Simulation summary

Ta5Ru(110) slab [P4/mmm, #123], 9.1 Å thick film
functional: DFT (r2SCAN)
DOS within ~0.2 eV of EF: 1.021 states/eV per atom

Fe5O8, slab cut parallel to the (110) plane, with a thickness of about 10 Å
functional: hybrid DFT (HSE06)
highest spin moment of any atom: 4.064 μB

SnS2, O atom occupying a S lattice site in a sheet, 1/24 substitution
functional: HSEsol
IP: 7.38 eV

Cu2SnS2Se(110) slab [Cmc21, #36], 17.3 Å thick film
functional: DFT (PBEsol)
EA: 4.81 eV

InGaAl4Se6 [Cm]
functional: r2SCAN+D3(BJ)
remark: doubtful
electron effective mass: 0.33 mₑ

Hg3As2Cl2 [P-1, #2], S atom occupying an As lattice site, 1/10 substitution
functional: rVV10
calculated maximum gap around the Fermi energy: 0.262 eV
calculated energy gap between occupied and unoccupied states: 0.000 eV

InGa4Al2P7 [R3m, #160], neutral P vacancy (site 1 of 7), supercell size: 42 atoms
functional: DFT (PBEsol)
remark: doubtful: it relaxed to a cell whose proportions differ from the given one's by over 8%
M_tot per cell: 0.874 μB
highest spin moment of any atom: 0.070 μB

Mg3TiNi4 [P4/mmm, #123]
functional: DFT (PBEsol)
bulk modulus K: 105 GPa

InSn3Se4(110) slab [P4/mmm, #123], 11.8 Å thick film
functional: HSE03
remark: doubtful: it includes the strain energy of another functional's geometry
surface energy σ: 0.11 J/m²

In2GaBP4 [Pm, #6], neutral Ga-on-In antisite defect (site 1 of 2), pure-element reservoirs, 32-atom supercell
functional: SevenNet-l3i5 (machine-learned potential)
formation energy E_f: -0.65 eV

Ba2Au3Sn4Ge [P-4m2, #115], neutral Sn vacancy (site 2 of 3), pure-element reservoirs, 30-atom supercell
functional: r2SCAN+D3(BJ)+SOC
remark: doubtful: it includes the strain energy of another functional's geometry
formation energy E_f: 1.19 eV

Ni5As [C2/m, #12], Zn atom occupying an As lattice site, 1/6 substitution
functional: DFT (PBEsol)
substitution energy: 0.57 eV

monoclinic LaTaO4
functional: GW (G₀W₀@r2SCAN)
calculated maximum gap around the Fermi energy: 5.246 eV
calculated energy gap between occupied and unoccupied states: 5.246 eV

Sc2PdSi2 [P4/mbm, #127]
functional: hybrid DFT (HSE06)
remark: doubtful: it includes the strain energy of another functional's geometry
ΔEf: -1.04 eV per atom

U2RhSi3 [P6/mmm, #191], neutral C interstitial, pure-element reservoirs, 36-atom supercell
functional: SevenNet-l3i5 (machine-learned potential)
formation energy E_f: 0.43 eV

RbNaHg2Br6(11-20) slab [R-3, #148], 10.7 Å thick film
functional: PBEsol+D3(BJ)
remark: doubtful: it includes the strain energy of another functional's geometry
surface energy σ: 0.30 J/m²